{"formula": "unsupported (110) nanosheet comprising 8 cationic layers of m-HfO2 (P21/c)", "case": "with 3 H2O taken up on each face per 38 Å² cell", "xc": "r2SCAN on r2SCAN+rVV10 geometries", "remark": "not checked against measurements", "energy relative to the bulk monoclinic (P21/c) phase and free H2O at 0 K [meV per cation]": -96.1}
{"formula": "a free-standing (011) film of 8 cation layers cut from antipolar orthorhombic (Pbca) ZrO2", "case": "indexed on a 10.1 × 5.3 × 5.1 Å cell, with 6 H2O taken up on each face per 74 Å² cell", "xc": "one-shot HSE06 on r2SCAN+rVV10 orbitals and geometries", "remark": "not checked against measurements", "energy relative to the bulk monoclinic (P21/c) phase and free H2O at 0 K [meV per cation]": 37.1, "energy of the crystal that it was cut from relative to the bulk monoclinic (P21/c) phase [meV per cation]": 54.5}
{"formula": "a free-standing (110) film of 2 cation layers cut from tetragonal (P42/nmc) Hf0.5Zr0.5O2", "case": "indexed on a 3.6 × 3.6 × 5.2 Å cell, Hf and Zr in alternate planes, with 2 H2O taken up on each face per 26 Å² cell", "xc": "r2SCAN+rVV10", "remark": "not checked against measurements", "energy relative to the bulk monoclinic (P21/c) phase and free H2O at 0 K [meV per cation]": -97.4, "energy of the crystal that it was cut from relative to the bulk monoclinic (P21/c) phase [meV per cation]": 94.9}